Calculations on the reaction O-H* + Ru(tmm)(CO)3 → O-Ru(CO)3(tmm·H)* (Ru(tmm)(CO)3 = tricarbonyl(trimethylenemethane)ruthenium) at a full inhibitor layer of acetic acid (bound by AcOH + OH* → C2H3O2* + H2O; 3.4 per nm²) on a-SiO2 (4.1 OH/nm²) (1.45 nm² cell) with HSE06-D3(BJ)//r2SCAN+rVV10 (remark: not checked against measurements; an unconfirmed saddle; one patch of a glass that a learned potential made; the slab has a lower form) yield a transition-state energy (relative to the separated reactants) of 1.39 eV, an activation barrier (from the adsorbed state) of 2.03 eV and a shift of the transition-state energy by the inhibitor (inhibited less uninhibited surface, each at its best site) of 1.27 eV. Calculations on the Si adatom on the Rh/Si-terminated (010) surface of MnP-type RhSi (ideal cut) with DFT (r2SCAN) (remark: not checked against measurements) yield an effective formation energy (against the bulk, stoichiometric crystal at 300 °C) of 0.35 eV. Calculations on the reaction [C2H5S]* + HfCl4 → Cl* + [C2H5S]HfCl3 at a full inhibitor layer of ethanethiol (bound by EtSH + OH* → C2H5S* + H2O; 3.3 per nm²) on amorphous HfO2 with 6.7 OH per nm² (1.19 nm² cell) with rev-vdW-DF2//r2SCAN+rVV10 (remark: not checked against measurements; one patch of a glass that a learned potential made) yield a reaction energy (from the separated reactants to the separated products) of 0.12 eV. With ωB97X-D3(BJ), we obtain for gaseous PbF⁻ (triplet, anion of: lead monofluoride) a Pb-F distance of 2.162 Å. Calculations on the band of the Mo-O stretch of O bonded to three Mg and Mo (mixed with the skeletal bend at Mg bonded to six O; one mode per cell) at the reacting site after the step O-H* + MoO2Cl2 → O-MoO2Cl* + HCl on hydroxylated MgO(111), with 13.1 bridging OH per nm² (0.9 nm² cell) with DFT-PBEsol (remark: not checked against measurements; the product may have lower forms; rough, from few k-points) yield an infrared intensity (per cell, summed over both in-plane directions) of 400 km/mol. With hybrid DFT (HSE06), we obtain for Fe on In's site in bixbyite In2O3 (Ia-3) (charge +1, spin 2, on the In site with 6 O at a mean 2.19 Å, about C2 symmetry, nucleus: O with 1 Fe at 2.03 Å and 3 In at 2.17 to 2.24 Å, 2.03 Å from the atom with the most spin, mean of 2 alike) a principal ¹⁷O hyperfine value (smallest in size) of -2.93 MHz, a principal ¹⁷O hyperfine value (middle in size) of -4.90 MHz, a principal ¹⁷O hyperfine value (largest in size) of -5.60 MHz and a core-polarization part of the isotropic ¹⁷O hyperfine coupling of -0.75 MHz. With DFT (r2SCAN), we obtain for an O atom (neighbours Ga at 1.91 Å (which has 3 O), Zn at 2.02 Å (4 O), Zn at 2.07 Å (4 O), Zn at 2.08 Å (4 O); 2.74 Å from the defect) at an O vacancy (charge 0; the missing O was bonded to 2 Ga and 1 Zn; nearest metals Ga at 1.4 Å, Ga at 1.5 Å, Zn at 2.8 Å, In at 2.9 Å and In at 3.4 Å) in amorphous InGaZnO4 (a-InGaZnO4) (remark: not checked against measurements; a learned potential made the glass; includes a lasting rearrangement of the glass; with the core hole its sign may differ) an initial-state O 1s binding-energy shift (relative to its element's mean in the defect-free film) of -0.09 eV and an initial-state O 1s binding-energy shift (relative to the same atom without the defect) of 0.58 eV. Calculations on the reaction [C2H3O2]* + Ru(EtCp)2 → EtCp* + [C2H3O2]Ru(EtCp) (Ru(EtCp)2 = bis(ethylcyclopentadienyl)ruthenium) at a full inhibitor layer of acetic acid (bound by AcOH + OH* → C2H3O2* + H2O; 3.4 per nm²) on amorphous WO3 with 4.1 OH per nm² (a model of tungsten's native oxide) (1.46 nm² cell, gas at 10 Pa) with transition-state theory on rev-vdW-DF2//r2SCAN+rVV10 (remark: not checked against measurements; from a constrained structure, not a true saddle; one patch of a glass that a learned potential made; with estimated vibrations) yield a log10 of the net rate per site in s⁻¹, ignoring competing reactions (150 °C) of -34.2, a log10 of the net rate per site in s⁻¹, ignoring competing reactions (250 °C) of -27.1 and a log10 of the net rate per site in s⁻¹, ignoring competing reactions (350 °C) of -22.2. Calculations on Al substituting for Si at the (114)[1-10] symmetric tilt grain boundary in C11b WSi2 (substituting on the most open Si site, one solute atom per 0.82 nm²) with DFT (r2SCAN) (remark: not checked against measurements) yield a segregation energy from a substitutional site in bulk WSi2 (negative if bound) of 0.13 eV. Calculations on the gas-phase dissociation SiMe2(OiPr) → SiMe(OiPr) + CH3 with B2GP-PLYP-D3(BJ)//ωB97X-D3(BJ) (remark: not checked against measurements) yield a bond dissociation energy at 0 K of 2.17 eV. Calculations on the reaction O-H* + MoO2Cl2 → O-MoO2Cl* + HCl (first ligand exchange) on 4H-SiC(0001), with one OH on each top Si atom (0.98 nm² cell) with transition-state theory on rev-vdW-DF2//r2SCAN+rVV10 (remark: r2SCAN+rVV10 missed its lab check on barriers; a higher saddle may lie on the way; on the hexagonally stacked one of this polytype's two terraces) yield a log10 of the rate of crossing the barrier in s⁻¹ (from the gas at 1 Torr, per free site, 100 °C) of -6.1, a log10 of the rate of crossing the barrier in s⁻¹ (from the gas at 1 Torr, per free site, 200 °C) of -5.0, a log10 of the rate of crossing the barrier in s⁻¹ (from the gas at 1 Torr, per free site, 300 °C) of -4.3, a log10 of the rate of crossing the barrier in s⁻¹ (from the gas at 1 Torr, per free site, 400 °C) of -3.8, a log10 of the rate constant of crossing the barrier in s⁻¹ (from the adsorbed state, 100 °C) of 1.9 and a log10 of the rate constant of crossing the barrier in s⁻¹ (from the adsorbed state, 200 °C) of 3.8. With scalar-relativistic LDA, we obtain for a free pair of neutral oxygen and chlorine atoms (lowest electronic state found, relative to the separate atoms) (remark: not checked against measurements) an interaction energy (0.1 Å apart) of 10127.4 eV, an interaction energy (0.125 Å apart) of 7111.1 eV, an interaction energy (0.15 Å apart) of 5254.7 eV, an interaction energy (0.2 Å apart) of 3131.4 eV, an interaction energy (0.25 Å apart) of 1982.1 eV and an interaction energy (0.3 Å apart) of 1309.5 eV. Calculations on splitting of surface-bound AlH(acac) into AlH* and acac* at Ir(111) (acac: acetylacetonate) with RPBE//rev-vdW-DF2 (remark: the barrier may be far too high, as the path may not begin at the reactant's lowest pose; DFT didn't follow the whole path) yield an activation barrier from the adsorbed reactant of 2.77 eV. With DFT (r2SCAN), we obtain for the •Si≡O3 defect near the SiO2/Si(110) interface (4.3 Å into the amorphous SiO2 from interface 2, Fermi level at the VBM of Si, against H2 molecules) (remark: one site in one model; not checked against measurements) a formation energy from the H-passivated site (charge +1) of 1.38 eV and a formation energy from the H-passivated site (charge 0) of 1.92 eV. With r2SCAN ΔSCF on r2SCAN+rVV10 geometries, we obtain for a Mo atom (in ClMoO2; bonded to 2 O and Cl, and to Ge of the surface) of the adsorbed product of the step Ge-H* + MoO2Cl2 → Ge-MoO2Cl* + HCl on Ge(100)-(2×1), with one H on each dimer atom (coverage 0.78 per nm²) (remark: not checked against measurements; the product may have lower forms; less sure for a transition metal in a compound) an initial-state part of the Mo 3d5/2 shift (relative to Mo bonded to 2 O and 2 Cl in gaseous MoO2Cl2) of -1.34 eV. With harmonic transition-state theory on rev-vdW-DF2, we obtain for the reaction SiI3N(C(CH3)(NCH3))(CH3)* → SiI2N(C(CH3)(NCH3))(CH3)* + I* on Si-terminated NiSi2(111) (remark: this method missed its lab check on barriers) a log10 of the backward rate constant in s⁻¹ (300 °C, per site at unit coverages) of -1.7 and a log10 of the reaction probability per collision from the gas (300 °C) of -2.4. Calculations on the gas-phase reaction MoCl → Mo + Cl with a collision-limit estimate on r2SCAN-D4//PBE0-D3(BJ) (remark: not checked against measurements) yield a log10 of an upper bound on the high-pressure rate constant in s⁻¹ (200 °C) of -26.2, a log10 of an upper bound on the high-pressure rate constant in s⁻¹ (300 °C) of -19.1 and a log10 of an upper bound on the high-pressure rate constant in s⁻¹ (400 °C) of -14.1. Calculations on the asymmetric 50.1° grain boundary (2 -3 0)/(-2 8 -7) (Σ39) in bcc Mo with LAK + Landauer transport (remark: the same calculation in r2SCAN missed its lab check) yield a specific resistance of 1.03 fΩ m², a mean electron reflection probability (incident from the (2 -3 0) grain) of 54.3 %, a mean electron reflection probability (incident from the (-2 8 -7) grain) of 53.6 % and a Landauer conductance per area of 0.5246 ×10¹⁵ S/m². With transition-state theory on PBE0-D3(BJ), we obtain for the gas-phase reaction SbH2(OEt) → SbH + EtOH (remark: not checked against measurements; the products need a change of spin) a log10 of the high-pressure rate constant in s⁻¹ (200 °C) of -7.5, a log10 of the high-pressure rate constant in s⁻¹ (300 °C) of -3.8 and a log10 of the high-pressure rate constant in s⁻¹ (400 °C) of -1.2. With r2SCAN-D4//ωB97X-D3(BJ), we obtain for the gas-phase dissociative ionization e⁻ + RhCp(CO)(py) → Rh(CO)(py)⁺ + Cp + 2 e⁻ (py: pyridine) (remark: not checked against measurements; a ground state's spin is unsure) a thermochemical threshold energy at 0 K of 9.70 eV. With binary-encounter-Bethe (BEB) theory on Hartree-Fock orbitals with an ωB97M-V threshold, we obtain for gaseous HfOCl (name: chlorooxohafnium) (remark: not checked against measurements; Hartree-Fock's electronic state may differ from DFT's) a total electron-impact ionization cross section at 8 eV of 0.0426 Å², a total electron-impact ionization cross section at 10 eV of 0.421 Å², a total electron-impact ionization cross section at 12 eV of 0.751 Å², a total electron-impact ionization cross section at 15 eV of 1.88 Å², a total electron-impact ionization cross section at 20 eV of 4.03 Å² and a total electron-impact ionization cross section at 30 eV of 6.56 Å². Calculations on an N atom (in N2; bonded to N, and to Ti of the surface) of reacted N2O (split into N2 (on Ti) and O (on Ti)) on bare TiN(100) (coverage 0.86 per nm²) with r2SCAN on r2SCAN+rVV10 geometries (remark: other products may be lower) yield a Bader charge of N (ground state) of -0.37 e, a Bader charge of N (with the core hole, counting its charge) of -0.82 e and an adsorbate's gain of Bader electrons with the core hole (which overstates the charge transfer) of 1.04. With DFT (r2SCAN), we obtain for a Zn atom (bonded to 4 O; 3.29 Å from the defect) at interstitial H (charge -1; as a hydroxyl; nearest metals Ga at 2.4 Å, Zn at 2.5 Å, Zn at 2.6 Å, Ga at 2.8 Å and Ga at 3.0 Å) in amorphous In-Ga-Zn-O (In:Ga:Zn = 1:1:4) (remark: not checked against measurements; a learned potential made the glass; it may ionize in a larger cell; metals trap two of the electrons, and in HSE06 such forms are almost never as stable as charge +1; without the cell's charged background, about 0.2 eV higher per unit of positive charge; with the core hole its sign may differ) an initial-state Zn 1s binding-energy shift (relative to its element's mean in the defect-free film) of -0.10 eV and an initial-state Zn 1s binding-energy shift (relative to the same atom without the defect) of 0.06 eV. Calculations on rock-salt ScSb (#225) (r2SCAN structure) with LAK (remark: without dispersion, so weakly bound layers or chains may lie too far apart) yield a mean Fermi velocity of 7.18 ×10⁵ m/s. Calculations on the S adatom on the mixed Ni/Si-terminated NiSi(111) surface (axes b < a < c, 1.3 S atoms/nm², most stable site) with RPBE on rescaled rev-vdW-DF2 geometries (remark: the same calculation in rev-vdW-DF2 missed its lab check on pure metals) yield an adsorption energy (S taken from gaseous H2S minus H2, negative if exothermic) of -0.92 eV. Calculations on Ta/N co-doped HfO2 (antipolar o-phase, Pbca, 12.5% Ta on cation sites, 6.25% N on anion sites) (stress-free, one quasi-random Hf28Ta4O60N4 cell) with r2SCAN+rVV10 yield a mean Bader charge of Ta of 2.94 e, a mean Bader charge of Hf of 2.72 e, a mean Bader charge of N of -1.64 e and a mean Bader charge of O of -1.35 e. Calculations on the aqueous half-reaction [Ru(NH3)4(H2O)2]³⁺ + e⁻ ⇌ [Ru(NH3)4(H2O)2]²⁺ with ωB97M-V/SMD//B3LYP-D4 with no outer waters and a literature proton hydration energy (remark: this method missed its lab check; the method's mean absolute error on like measurements is 0.49 V) yield a standard reduction potential vs SHE of 0.60 V. With RPBE//rev-vdW-DF2, we obtain for the reaction SiH3CH3* → SiH2CH3* + H* on Si-terminated tetragonal MoSi2(112) precovered with 14.5 F per nm² (1.24 nm² cell) (remark: the surface itself rearranges; the layer has a lower arrangement that the search missed; the layer rearranges into a higher form than its reference, and a lower one may exist; may include a further rebuilding of the surface) a reverse activation barrier from the separately adsorbed products of 0.74 eV. With harmonic transition-state theory on optB88-vdW//rev-vdW-DF2, we obtain for the reaction Ru(EtCp)2* → Ru(cyclo[C(CHCH3)CHCHCHCH])(EtCp)* + H* on Ru(0001) precovered with 10.1 H per nm² (1.59 nm² cell) (remark: the same calculation in rev-vdW-DF2 missed its lab check on clean surfaces' barriers; the search may have missed a lower arrangement of the layer; any barrier to entering the layer is left out; may be too fast, as any rise to the separated fragments isn't counted) a log10 of the reaction probability per collision from the gas (300 °C, if the layer doesn't block it) of 0.0. Calculations on ethylenediamine-assisted hydrolysis of the Si–N bond in the silicon nitride cluster model Si(NHSiH3)2(OH)-NHSiH3 in aqueous solution (3 further explicit waters, etchant at 1 mol/L, associative path) with ωB97M-V/SMD//B3LYP-D4 (remark: this method missed its lab check; the change with temperature is unreliable; ωB97M-V's Si-N barriers are far below those from measured etch rates) yield a Gibbs energy barrier at 80 °C (largest rise from the reactants or any minimum reached first) of 76.0 kJ/mol and a log10 of the Eyring rate per bond in s⁻¹ (80 °C, 1 mol/L of etchant) of 1.6. With hybrid DFT (HSE06), we obtain for indium-doped ZrO2 in the polar Pca2_1 phase, In on 6.25% of cation sites with compensating V_O on 1.56% of O sites (stress-free, one quasi-random Zr30In2O63 cell, single domain, axis 1 the long one and 3 along the polarization as counted from fluorite) (remark: not checked against measurements) a piezoelectric constant d33 of -1.1 pm/V, a piezoelectric constant d31 of -4.1 pm/V, a piezoelectric constant d32 of -2.1 pm/V, a piezoelectric constant d15 of -3.0 pm/V, a piezoelectric constant d24 of 7.5 pm/V and a piezoelectric constant d33,f of a clamped film (along c) of -2.90 pm/V. With PBE0-D3(BJ)//ωB97X-D3(BJ), we obtain for the gas-phase dissociative electron attachment e⁻ + 4-FC6H4NH2 → C6H6N (SMILES Nc1cc[c]cc1) + F⁻ (parent molecule: 4-fluoroaniline) (remark: not checked against measurements) a thermochemical threshold energy at 0 K of 2.14 eV.